## isolated slab of 4 cation layers cleaved from bulk rutile GeO2 (P42/mnm) along the (110) plane, 2×1 surface unit cell, area 36 Å², HF adsorbed on both sides, 2 on each
PBEsol on r2SCAN+rVV10 geometries results
remark: not checked against measurements
surface energy σ (mean of both faces, relative to the crystal and free HF at 0 K): -0.3 J/m²
energy relative to bulk rutile (P42/mnm) and isolated HF at 0 K: -91.3 meV per cation
adsorption energy per HF relative to the bare film (negative if favorable): -1.482 eV

## a free-standing (0001) film of 8 cation layers cut from hexagonal (P-3m1) La2O3, indexed on a 3.9 × 3.9 × 6.1 Å cell, bare
HSE06 on r2SCAN+rVV10 geometries results
remark: not checked against measurements
surface energy σ (mean of both faces): 0.7 J/m²
ΔE vs. bulk hexagonal (P-3m1): 150.8 meV per cation
absolute value of the vacuum-level discontinuity across the film: 0.00 eV

## t-Hf0.5Zr0.5O2 (112) slab in vacuum (P42/nmc, 8 cation layers), planes indexed in a 3.6 × 3.6 × 5.2 Å lattice, alternating hafnium and zirconium planes, NH replacing oxygen at 3 site(s) per 37 Å² on each face
r2SCAN+rVV10 results
remark: not checked against measurements; it may have no barrier to the lower form; only metastable
surface energy σ (mean of both faces, relative to the crystal and free NH3 and H2O at 0 K): 3.1 J/m²
total energy referenced to the monoclinic (P21/c) bulk crystal and isolated NH3 and H2O at T = 0 K: 979.5 meV per cation
ΔE above the lowest-energy configuration found for the same film: 10 meV per cation

## freestanding HfO2 membrane with (001) faces and 4 cation layers, derived from the polar oIII polymorph (Pca2_1), polar along c, 1×2 lateral cell, O²⁻ excess on the positive face and equal deficit on the negative face, each 1 per 52 Å²
r2SCAN+rVV10 results
remark: not checked against measurements; it may have no barrier to the lower form; only metastable
surface energy σ (mean of both faces): 2.3 J/m²
energy above the bulk monoclinic (P21/c) polymorph: 1003.3 meV per cation
ΔE above the lowest-energy configuration found for the same film: 174 meV per cation
vacuum level difference between the polar faces (positive minus negative): -0.89 eV